Compound & Space group & Theory & Result \\
\hline
orthorhombic Y$_{2}$CoC & Immm & r²SCAN+rVV10 & elastic constant (C11) 152 GPa; elastic constant (C12) 33.3 GPa; elastic constant (C13) 45.6 GPa; elastic constant (C22) 232 GPa; elastic constant (C23) 26.5 GPa; elastic constant (C33) 85.6 GPa \\
rhombohedral Cs$_{2}$RbPbF$_{6}$ & R$\bar{3}$m & DFT (r2SCAN) & field gradient Vzz (Rb) -1.45 ×10²¹ V/m²; field gradient's asymmetry (Rb) 0.00; quadrupole coupling size (Rb) 4.67 MHz; highest NQR line (Rb) 2.33 MHz \\
monoclinic SrGeN$_{2}$ & C2/c & hybrid DFT (HSE06) & calculated band gap 3.64 eV \\
monoclinic Sr$_{3}$PtI$_{3}$ & P2$_{1}$/m & r²SCAN+rVV10 & states at the Fermi level 0.32 per eV per atom \\
tetragonal AcMgHgH & P4/nmm & DFT (r2SCAN) & electrons per atom (filled shells, H 1s) 1.1; band centre from the Fermi level (filled shells, H 1s) -4.38 eV \\
Cu3MnS4 & P-43m & DFT (r2SCAN) & bulk modulus 44 GPa \\
tetragonal FeNi$_{2}$Cu & P4/mmm & DFT (r2SCAN) & mean Bader basin volume (Fe) 10.4 Å³; mean Bader basin volume (Ni) 11.4 Å³; mean Bader basin volume (Cu) 11.0 Å³ \\
A15 Nb$_{3}$Sn & - & DFT (r2SCAN) & field gradient Vzz (Nb) 5.41 ×10²¹ V/m²; field gradient's asymmetry (Nb) 0.00; quadrupole coupling size (Nb) 41.8 MHz; highest NQR line (Nb) 6.97 MHz; field gradient Vzz (Sn) 0.00 ×10²¹ V/m² \\
Y3Ag3SbS8 & R-3m & DFT (r2SCAN) & states at the Fermi level per eV per atom of its element (Ag 4d) 0.031; states at the Fermi level per eV per atom of its element (Y 4d) 0.13; states at the Fermi level per eV per atom of its element (Sb 5s) 0.54; states at the Fermi level per eV per atom of its element (Sb 5p) 0.019; states at the Fermi level per eV per atom of its element (S 3p) 0.17 \\
triclinic RbTiSe$_{2}$S & P$\bar{1}$ & r²SCAN+rVV10 & volume 27.5 Å³ per atom \\
monoclinic Cs$_{3}$Sb$_{2}$(NO$_{3}$)$_{3}$F$_{6}$ & C2/c & r²SCAN shifted to the HSE06 gap & refractive index at 589 nm (at 28° from a) 1.62; refractive index at 589 nm (along b) 1.63; refractive index at 589 nm (at 27° from c) 1.70 \\
orthorhombic Mg$_{5}$In$_{6}$Ga & Immm & DFT (r2SCAN) & unscreened plasma energy of free electrons 7.69 eV; least unscreened plasma energy over polarisations 6.96 eV; lowest plasmon 11.65 eV; plasmonic quality −ε1/ε2 at 633 nm 1.6; sunlight absorbed by an opaque piece 14 %; daylight through a 10 nm film 13 % \\
tetragonal Ba$_{3}$Ca$_{4}$Mg & P4/mmm & DFT (r2SCAN) & nearest neighbours (Ca–Mg) 3.47 Å; nearest neighbours (Ca–Ca) 3.76 Å; nearest neighbours (Ba–Ba) 4.12 Å \\
trigonal Zn$_{4}$GaAl$_{7}$ & P$\bar{3}$m1 & DFT (r2SCAN) & electrons per atom (filled shells, Al 3p) 2.4; band centre from the Fermi level (filled shells, Al 3p) -4.60 eV \\
trigonal Ag$_{2}$NiTi$_{2}$S$_{6}$ & P$\bar{3}$1m & DFT (r2SCAN) & field gradient Vzz (Ag) -1.89 ×10²¹ V/m²; field gradient's asymmetry (Ag) 0.00; field gradient Vzz (Ni) -0.99 ×10²¹ V/m²; field gradient's asymmetry (Ni) 0.00; quadrupole coupling size (Ni) 3.89 MHz; highest NQR line (Ni) 1.94 MHz \\
CaYAuIn & P4mm & DFT (r2SCAN) & nearest neighbours (Y–Au) 3.03 Å; nearest neighbours (Ca–Au) 3.20 Å; nearest neighbours (Y–In) 3.30 Å \\